[r2SCAN] Al2Ga2MgSr (space group P-3m1, No. 164): density of states at the Fermi level = 0.45 per eV per atom
[r²SCAN+rVV10] NbRb2Cl6 (space group Fm-3m, No. 225): dE_g/dP = -56.0 meV/GPa, calculated volume deformation potential of the band gap aV = 1.03 eV, calculated dE_g^dir/d ln V = 0.32 eV, d(log moment)/d(log volume) = 0.04, bulk modulus −V(∂P/∂V) = 18.5 GPa
[r²SCAN+U shifted to the HSE06 gap] RaNi4O8 (space group R-3m): n⊥c (λ = 589 nm) = 2.91, nc(589 nm) = 2.28
[HSE06] FeLi3O4 (space group P2/c, No. 13): calculated smallest direct gap = 2.73 eV
[r²SCAN+rVV10] Cu3LaTe3 (space group R-3, No. 148): hole eff. mass (ab plane) = 0.36 m_0, hole eff. mass (c direction) = 0.79 m_0
[r2SCAN] Fe5Co4Ge (space group C2/m): bulk modulus B0 = 185 GPa
[r2SCAN] Pt8CaBa3 (space group R3m, No. 160): worst-axis ρ0λ = 18.8 ×10⁻¹⁶ Ω m²
[r²SCAN+rVV10] In2CdPbI6 (space group R3, No. 146): ΔHf = -0.56 eV/atom
[r2SCAN] Ga4Au2La3 (space group C2/m, No. 12): C11 = 128 GPa, C12 = 54.7 GPa, C13 = 41.7 GPa, C22 = 149 GPa, C23 = 51.2 GPa, C33 = 124 GPa
[r2SCAN] AlCuNiY (space group R3m, No. 160): reflectance trough wavelength = 550 nm, reflectivity at the dip = 53 %
[r²SCAN+rVV10] CoPr6Br10 (space group P-1, No. 2): maximum atomic-sphere spin moment excluding 4f moments = 0.67 μ_B
[r2SCAN] ScSe (space group P63/mmc): shortest Sc–Se distance = 2.76 Å
[r²SCAN+rVV10] C10H6CoN6NaO8 (space group P-1, No. 2): Na-site Vzz = -0.64 ×10²¹ V/m², EFG asymmetry (Na) = 0.82, magnitude of CQ(Na) = 1.62 MHz, maximum sodium nuclear quadrupole resonance (NQR) frequency = 0.897 MHz, Co-site Vzz = 1.92 ×10²¹ V/m², EFG asymmetry (Co) = 0.80
[r2SCAN] GaZnLaSr (space group F-43m, No. 216): Ga 4s PDOS per atom integrated over occupied states = 1.4, centre of gravity of the occupied Ga 4s states with respect to the Fermi energy = -5.83 eV, Ga 4p PDOS per atom integrated over occupied states = 2.7, centre of gravity of the occupied Ga 4p states with respect to the Fermi energy = -1.22 eV
[r2SCAN] In2RhCa3 (space group C2/c, No. 15): CIELAB lightness L* = 78, a* value = -2, b* coordinate in CIELAB colour space = 3, chroma C* = 3
[r2SCAN] lithium indium tungstate (space group C2/c, No. 15): average Li Bader charge = 0.92 e, average In Bader charge = 2.08 e, average W Bader charge = 3.12 e, average O Bader charge = -1.16 e
[r2SCAN] In3Zr4Sc2 (space group C2/m, No. 12): worst-axis ρ0λ = 41.9 ×10⁻¹⁶ Ω m²
[r2SCAN] V3CaSb4 (space group Fmmm, No. 69): bulk modulus B0 = 56 GPa
[r²SCAN+rVV10] trichloroethane (space group Pnma, No. 62): bulk modulus B0 = 9 GPa
[r²SCAN+rVV10] Sr2ScGeSe5 (space group Cmc21): volume = 26.1 Å^3/atom
[r²SCAN shifted to the HSE06 gap] Nb3Y11O24 (space group P1, No. 1): refractive index at 25° from [001] at a wavelength of 589 nm = 2.02, n (λ = 589 nm, E at 50° to b) = 2.07, principal refractive index at 589 nm (39° from a) = 2.08
[r2SCAN] Na4VO5H (space group Pnma, No. 62): average electron effective mass = 8.00 m_0
[GW (G0W0@r²SCAN)] BaB4S7 (space group Pmn21, No. 31): calculated smallest direct gap = 4.27 eV, QP weight at the VBM = 0.79, quasiparticle renormalization factor Z at the CBM = 0.81, calculated electronic band gap Eg with SOC included = 4.26 eV, calculated direct gap Eg,dir with spin-orbit coupling included = 4.26 eV
[r2SCAN] Ti4Mo3Rh (space group Pmmm): volume = 15.4 Å^3/atom